DFT results

Within HSE06, trigonal Ho2O2S (P-3m1, #164) (remark: 4f levels left out) is found to have a calculated minimum direct energy gap of 4.30 eV and a bandgap calculated with spin–orbit coupling (SOC) of 4.03 eV.
Th5BS4 (I4/m) was studied in r2SCAN, from the Fermi surface, where its average plasma frequency equals 4.14 eV.
trigonal Pd2In3 (P-3m1, #164) was studied in r2SCAN with the coupling to phonons, where its Sommerfeld coefficient γ (r2SCAN, SOC-corrected where applicable) equals 3.94 mJ/(mol K²).
Within r2SCAN, monoclinic MnAl2Si (P2_1/c, #14) (no spin) is found to have a V/N of 14.8 Å3/atom.
Within r2SCAN, tetragonal HfTi4Bi4 (I4/m, #87) is found to have a modulus of rigidity of 27 GPa and a Young's modulus (Y) of 69 GPa.
Within HSEsol, of the electrons alone, at long wavelengths, tetragonal Ag2ZnSnS4 (I-42m, #121) is found to have a refractive index anisotropy (Δn) of 0.069 and a refractive index of 2.489.
cubic ordered Mg0.75Zn0.25S (P-43m, #215) was studied in the study of doping limits (r2SCAN, against HSE06's band edges), where its p-type doping limit relative to the valence band maximum equals 0.40 eV and its depth of the n-type pinning level below the bottom of the conduction band equals 0.00 eV.
Within r2SCAN, with independent particles, hexagonal Y5Sn3 (P6_3/mcm, #193) is found to have an extinction coefficient k of the film at 193 nm of 2.31 and a film n at 193 nm of 1.29.
Within r2SCAN+rVV10, tetragonal Y2GeO2 (I4/mmm, #139) is found to have an E_form of -2.71 eV/atom.
cubic Li2CuSb (F-43m, #216) was studied in PBEsol, where its E_form equals -0.43 eV/atom.
monoclinic Cu2AlSe3 (Cc, #9) was studied in r2SCAN, where its E_form equals -0.57 eV/atom.
orthorhombic In3VO7 (Cmcm, #63) was studied in HSE06, where its HSE06 Fermi surface complexity factor for electrons equals 1.3, its minimum eigenvalue of the electron effective mass tensor at the HSE06 level equals 0.71 m₀, its me* (HSE06, heaviest direction) equals 3.65 m₀, its minimum vertical separation between the two lowest conduction bands near the CBM (HSE06) equals 0.10 eV, its assured Nv*K* for electrons (HSE06) equals 1.2 and its assured electron DOS mass mde calculated with the HSE06 hybrid functional equals 1.42 m₀.